Q: What does DFT (PBEsol) give for La2PtS [R-3m]?
A: The lowest optical-branch frequency at the BZ center (negative for an imaginary mode) is 75.03 1/cm.